First-principles data

HSE06 + Boltzmann transport with a constant mean free path gives Ti3AlN [Pm-3m, No. 221] (at the r2SCAN equilibrium geometry) (remark: the same calculation in r2SCAN missed its lab check; the lattice has imaginary phonons at 295 K in one or more functionals) an ordinary weak-field Hall coefficient at 295 K (negative if electron-like) of 1.01 ×10⁻¹⁰ m³/C.

r2SCAN + Boltzmann transport with a constant relaxation time gives LiCa2Si3 [Pnnm] (r2SCAN structure, axes c < a < b) (remark: this method missed its lab check on Hall coefficients for a constant mean free path; so anisotropic that a polycrystal's value can lie far from the mean; numerically unsure, as it hardly conducts in one direction) an ordinary weak-field Hall coefficient at 295 K (negative if electron-like) (field along a) of 5.70 ×10⁻¹⁰ m³/C, an ordinary weak-field Hall coefficient at 295 K (negative if electron-like) (field along b) of 11.7 ×10⁻¹⁰ m³/C, an ordinary weak-field Hall coefficient at 295 K (negative if electron-like) (field along c) of 14.8 ×10⁻¹⁰ m³/C and an ordinary weak-field Hall coefficient at 295 K (negative if electron-like) (averaged over directions) of 10.7 ×10⁻¹⁰ m³/C.

LAK + Boltzmann transport with a constant relaxation time predicts that ZrRu3C [Pm-3m, No. 221] (at the r2SCAN equilibrium geometry) (remark: the same calculation in r2SCAN missed its lab check on Hall coefficients for a constant mean free path; the mean Hall coefficient's sign depends on the scattering that is assumed) has an ordinary weak-field Hall coefficient at 295 K (negative if electron-like) of 1.82 ×10⁻¹⁰ m³/C.

PBEsol + Boltzmann transport with a constant relaxation time gives V3B2 [P4/mbm] (r2SCAN structure) (remark: the same calculation in r2SCAN missed its lab check on Hall coefficients for a constant mean free path) an ordinary weak-field Hall coefficient at 295 K (negative if electron-like) (field along a) of 1.84 ×10⁻¹⁰ m³/C, an ordinary weak-field Hall coefficient at 295 K (negative if electron-like) (field along c) of 2.47 ×10⁻¹⁰ m³/C and an ordinary weak-field Hall coefficient at 295 K (negative if electron-like) (averaged over directions) of 2.05 ×10⁻¹⁰ m³/C.

r2SCAN + spin-orbit coupling + Boltzmann transport with a constant relaxation time gives L12 LaPd3 (at the r2SCAN equilibrium geometry) (remark: the same calculation in r2SCAN missed its lab check on Hall coefficients for a constant mean free path) an ordinary weak-field Hall coefficient at 295 K (negative if electron-like) of 0.764 ×10⁻¹⁰ m³/C.

r2SCAN + Boltzmann transport with a constant relaxation time gives Li2Ca [Fd-3m, No. 227] (at the r2SCAN equilibrium geometry) (remark: this method missed its lab check on Hall coefficients for a constant mean free path) an ordinary weak-field Hall coefficient at 295 K (negative if electron-like) of -1.90 ×10⁻¹⁰ m³/C.

PBEsol + Boltzmann transport with a constant relaxation time gives Ba5Al5Sn [P-6m2, No. 187] (at the r2SCAN equilibrium geometry) (remark: the same calculation in r2SCAN missed its lab check on Hall coefficients for a constant mean free path) an ordinary weak-field Hall coefficient at 295 K (negative if electron-like) (field along a) of 11.4 ×10⁻¹⁰ m³/C, an ordinary weak-field Hall coefficient at 295 K (negative if electron-like) (field along c) of -12.2 ×10⁻¹⁰ m³/C and an ordinary weak-field Hall coefficient at 295 K (negative if electron-like) (averaged over directions) of 3.52 ×10⁻¹⁰ m³/C.

r2SCAN + Boltzmann transport with a constant relaxation time predicts that BaPb [Cmcm, No. 63] (structure optimized with r2SCAN, axes chosen so that b > a > c) (remark: this method missed its lab check on Hall coefficients for a constant mean free path; a component's sign depends on the scattering that is assumed; so anisotropic that a polycrystal's value can lie far from the mean) has an ordinary weak-field Hall coefficient at 295 K (negative if electron-like) (field along a) of -34.7 ×10⁻¹⁰ m³/C, an ordinary weak-field Hall coefficient at 295 K (negative if electron-like) (field along b) of 5.94 ×10⁻¹⁰ m³/C, an ordinary weak-field Hall coefficient at 295 K (negative if electron-like) (field along c) of -25.6 ×10⁻¹⁰ m³/C and an ordinary weak-field Hall coefficient at 295 K (negative if electron-like) (averaged over directions) of -18.1 ×10⁻¹⁰ m³/C.